Calculated properties

In-Ga-Zn oxide (amorphous, 1:3:6 metal atomic ratio), O atom (neighbours Zn at 1.94 Å (which has 3 O), Ga at 1.94 Å (4 O), Ga at 1.97 Å (4 O), Zn at 2.37 Å (4 O); 2.0 Å from the defect) at an O vacancy (charge +2; the missing O was bonded to 2 Ga and 1 Zn; nearest metals Ga at 1.6 Å, Ga at 2.0 Å, Zn at 2.4 Å, Ga at 3.3 Å and Zn at 3.3 Å) | HSE06 on r²SCAN geometries (remark: such values missed their lab check; a learned potential made the glass; includes a lasting rearrangement of the glass) | C_Q(¹⁷O): -4.62 MHz | electric field gradient asymmetry parameter: 0.87
clean α-Al₂O₃(1-102) surface, ordered monolayer of the carboxylic acid C19H38O2 (R-COOH → RCOO* + H*, R = octadecyl, H* on a surface anion) | r²SCAN+rVV10 on rev-vdW-DF2 geometries (remark: this kind of calculation missed its lab check) | surface coverage giving the lowest energy per molecule, out of 2.74 and 4.11: 4.11 molecules/nm²
bare Al(111) surface, ordered monolayer of the phosphonic acid C6H6F9O3P (R-PO(OH)2 → RPO3H* + ½ H2, R = 1H,1H,2H,2H-perfluorohexyl), 2.9 molecules per nm², 1 per cell | r²SCAN+rVV10 on rev-vdW-DF2 geometries (remark: not checked against measurements; a thicker slab binds a little more weakly) | reaction energy per molecule relative to the uncoated surface and gas-phase molecules (negative = favorable): -2.86 eV
gas-phase ion-pair formation e⁻ + HfCl3(hmds) → HfCl2(hmds)⁺ (rearranged) + Cl⁻ + e⁻, hmds: bis(trimethylsilyl)amido | PBE0-D3(BJ)//ωB97X-D3(BJ) (remark: not checked against measurements) | thermochemical threshold at 0 K: 7.05 eV
amorphous In-Zn oxide (In:Zn = 1:1), O atom (bonded to 2 In and 2 Zn; 2.97 Å from the defect) at interstitial H (charge -1; as H on metal; nearest metals Zn at 1.6 Å, Zn at 1.6 Å, In at 2.9 Å, In at 2.9 Å and In at 3.2 Å) | DFT (r2SCAN) (remark: not checked against measurements; a learned potential made the glass; usually not the lowest form at this charge; includes a lasting rearrangement of the glass; without the cell's charged background, about 0.2 eV higher per unit of positive charge; with the core hole its sign may differ) | O 1s XPS binding energy shift (initial-state approximation) referenced to the mean of all O sites in the defect-free film: 0.18 eV | initial-state oxygen 1s core-electron binding energy minus that of the same atom without the defect: -0.11 eV
gaseous Zn(dmae), name: (2-dimethylaminoethoxo)zinc | binary-encounter-Bethe (BEB) theory on G0W0 levels//ωB97X-D3(BJ) (remark: not checked against measurements) | electron ionization (EI) cross-section peak energy: 82 eV
titanium(III) nitride (TiN) (Fm-3m), S randomly substituted for N, 12.0 per 100 lattice sites, or 24% of the N sites, atoms at rest, averaged over directions | LDA + Kubo-Greenwood on PBEsol geometries | residual resistivity ρ0: 88.5 μΩ·cm | residual resistivity per unit defect concentration: 7.4 μΩ cm per % of sites
SiClI₂CH₃ + HI → SiClI₃ + CH₄ protolysis transition state in the gas phase, singlet path | ωB97X-D3(BJ) | imaginary frequency magnitude: 548 cm-1 | length of the additional Si-H bond between the two reactants: 1.80 Å | MBO of the extra Si–H bond between the two reactants: 0.19 | Hirshfeld charge of the first reactant fragment: 0.23 e
elimination of one CH₃CH(CH₂)CH₃ ligand from surface-bound Al(CH₃CH(CH₂)CH₃)2(cyclopentadienyl), leaving Al(CH₃CH(CH₂)CH₃)(cyclopentadienyl)* and CH₃CH(CH₂)CH₃* on the Al-terminated (100) face of NiAl | rev-vdW-DF2 | dTS(Al-C), breaking bond: 3.61 Å | modulus of the imaginary harmonic frequency of the transition structure on a rigid slab: 88 cm-1 | q_ads(TS), net Bader charge: -3.12 e | zero-point energy correction to the forward activation energy: -0.04 eV
one N₂ molecule on suspended single-layer 1H-MoS₂ containing an S divacancy made of one vacancy per face, as close together as possible | HSE06-D3(BJ) on r²SCAN+rVV10 geometries (remark: r2SCAN+rVV10 missed its lab check on the few such cases measured; the gas bonds to the opening on its way, and may stay there; the molecule can also react with the sheet; partly strain, at r2SCAN+rVV10's lattice constant) | permeation transition-state energy relative to the gas phase: 0.72 eV | Ea for membrane permeation (from the physisorbed state): 0.93 eV
Si–O bond scission in aqueous Si(GeH₃)₃-OH, a molecular model of SiGe, by H2O with the aid of H₃PO₄, 3 further explicit waters, etchant at 1 mol/L, associative path | ωB97M-V/SMD//B3LYP-D4 (remark: this method missed its lab check) | Gibbs free energy barrier at 25 °C (largest rise from the reactants or any preceding minimum): 76.6 kJ mol⁻¹ | log10 of the Eyring rate constant per bond (s⁻¹) at 25 °C and 1 M etchant: -0.6 | log_10 of the per-bond second-order Eyring rate constant (M⁻¹ s⁻¹) at 25 °C in the dilute limit: -0.6
a C vacancy near the interface of Al2O3 on 4H-SiC(0001), 1.4 Å into the 4H-SiC from interface 1, the Si face, (0001), of 4H-SiC against Al2O3, at a site bonded to 4 Si | HISS (remark: one site in one model; the defect moves or rebonds away from this site; the same calculation in HSE06 missed its lab check) | position of the +2/0 charge transition level relative to the valence-band maximum of 4H-SiC: 2.43 eV
the aqueous cleavage of the Si-O bond of Si(OH)2F-OSiH3 (a cluster model of SiO2) by F⁻, 2 further explicit waters, etchant at 1 mol/L, associative path | r²SCAN-D4/SMD//B3LYP-D4 (remark: this method missed its lab check) | G_rel of the reactant complex (RC) at 25 °C, with the infinitely separated reactants set to zero: -12.9 kJ mol⁻¹ | Gibbs free energy change at 25 °C from the separated reactants to transition state 1 (Si-F bond-forming step): -0.6 kJ mol⁻¹ | Gibbs free energy of the intermediate (adduct) relative to the separated reactants at 25 °C: -17.5 kJ mol⁻¹ | Gibbs energy at 25 °C of the second transition state, where the silicon–oxygen bond breaks, referenced to infinitely separated reactants: 28.2 kJ mol⁻¹ | G_rel of the product complex (25 °C, reference: infinitely separated reactants): -7.4 kJ mol⁻¹
zinc blende Al0.75Sc0.25N with Be on 8.33% of the cation sites and O on 8.33% of the anion sites, stress-free, one quasi-random Al32Sc12Be4N44O4 cell | r²SCAN+rVV10 | effective coordination of Al atoms: 4.0 | mean bond length of aluminum atoms: 1.900 Å | effective coordination of Sc atoms: 4.0 | mean bond length of scandium atoms: 2.054 Å | effective coordination of Be atoms: 3.1 | mean bond length of beryllium atoms: 1.731 Å
bare W(110), C atom (in C5H15N2Si; bonded to 3 H and N; one of 4 alike) of reacted SiMe2(NMe2)2 (split into C5H15N2Si (on W) and CH3 (on W)), coverage 0.88 per nm² | r²SCAN ΔSCF on r²SCAN+rVV10 geometries (remark: not checked against measurements; other products may be lower; the hole is probably overscreened in this small cell; a charge-transfer final state, so the main line may lie higher) | EB(C 1s) + Φ(adsorbate-free surface) − EB(C 1s, C bonded to 3 H and N in SiMe2(NMe2)2 gas): -0.04 eV
structurally distorted (100)-oriented cubic TaN with a bare surface, surface N atom (bonded to 5 Ta, and to Si of the adsorbate; 0.5 Å below the adsorbate-free surface's top heavy atom) beside intact adsorbed trisilylamine, coverage 0.65 per nm² | PBEsol ΔSCF on r²SCAN+rVV10 geometries (remark: its lab check passed, but had no case like this; the thin slab distorts; the surface is metastable, as it has a lower form; the slab is probably too thin, so it may be 0.4 eV off; at best metastable, as a reacted form is lower; a bond of the surface opens) | N 1s binding energy (referenced to the Fermi level, calibrated to one measured line): 398.21 eV | N 1s relative binding energy (substrate line set to zero): -0.43 eV
O vacancy with extra NH, near the a-HfO₂/a-In₂O₃ interface, 2.4 Å into the amorphous In2O3 from interface 1 | TASK (remark: one site in one model; a metastable level in HSE06; the glass itself may hold the carrier; the passivant doesn't stay bonded at the defect; the defect moves or rebonds away from this site; includes a wider rearrangement of the stack; the same calculation in HSE06 missed its lab check) | thermodynamic transition level ε(+5/+4) relative to the valence band maximum of amorphous In₂O₃: 0.62 eV
amorphous Ga₂O₃ (a-Ga₂O₃), Ga atom (bonded to 4 O at 1.79 to 1.87 Å), defect-free, quenched sample 8 | HSE06 on r²SCAN geometries (remark: such values missed their lab check; a learned potential made the glass) | NQCC C_Q for Ga-71: 26.2 MHz
gaseous GaCl3(NCMe), name: (acetonitrile)trichlorogallium | G0W0@ωB97X-D3(BJ)//ωB97X-D3(BJ) | binding energy of occupied level 1, counted from the highest, with levels of like energy grouped: 10.9 eV
aluminium nitride (AlN) (P6₃mc), interstitial Be at the threading screw (c-type) dislocation, Burgers vector [0001], line along [0001], lowest core structure found, one defect per 10.0 Å of line | DFT (r2SCAN) (remark: this method missed its lab check in Si; the core shifts or is rebuilt, so it depends on the defects' spacing) | binding energy to the dislocation (positive = attractive) at a Fermi level 1.18 eV above the VBM: 3.96 eV | binding energy to the dislocation (positive = attractive) at a Fermi level 3.33 eV above the VBM: 7.26 eV
aqueous-phase Ge–Ge cleavage reaction of GeH₂(GeH₃)-GeH₃ (a cluster model for Ge) with F⁻, 2 further explicit waters, etchant at 1 mol/L, direct path with no adduct | ωB97M-V/SMD//B3LYP-D4 (remark: this method missed its lab check) | G_rel of the reactant complex (RC) at 25 °C, with the infinitely separated reactants set to zero: 33.3 kJ mol⁻¹ | Gibbs energy of the first intermediate relative to the separated reactants, with the bond broken and a new group on the center, 25 °C: 120.8 kJ mol⁻¹ | relative Gibbs energy ΔG of INT2 (bond cleaved, incoming group bound to the central atom, 25 °C, separated reactants as zero): 118.4 kJ mol⁻¹ | free energy of the H-transfer transition state TS3 relative to the isolated reactants at 25 °C: 141.9 kJ mol⁻¹ | G_rel of the product complex (25 °C, reference: infinitely separated reactants): 54.7 kJ mol⁻¹
ruthenium substituted on a Ti site at the CSL interface between C54-type TiSi₂(001) and Ta-terminated WC-type TaN(0001), one solute atom per 1.38 nm², matched at 7:19 surface cells, rotated by 4.2°, TaN strained by -1.2% and -1.8%, with a the shortest axis and c the longest | DFT (r2SCAN) (remark: not checked against measurements; an idealized interface, with no sites tried inside the TaN; the host has moments that may be an artifact) | solute binding energy at the most stable site relative to a substitutional site in bulk TiSi₂, negative if bound: -0.76 eV
interstitial H near the interface of nitrided SiO2 on the polar faces of 4H-SiC, 0.2 Å into the amorphous SiO2 from interface 2, the C face, (000-1), of 4H-SiC against nitrided SiO2, bonded to 1 N at charge +1, bonded to 1 C at charge -1 | TASK (remark: one site in one model; shallow levels aren't counted; includes a wider rearrangement of the stack; its rebonding leaves an atom further out short of a bond) | trap charge state in equilibrium with EF at Ev of 4H-SiC: 1 e | q at EF = E_CBM (4H-SiC): -1 e
the reaction HCOOH* → COOH* + H* on Ir(211) precovered with 1.6 (EtCp) per nm², 1.82 nm² cell | RPBE//rev-vdW-DF2 | activation energy (Ea) relative to the adsorbed reactant state: 0.31 eV | Ea of the reverse step, with the products adsorbed apart as the reference: 1.36 eV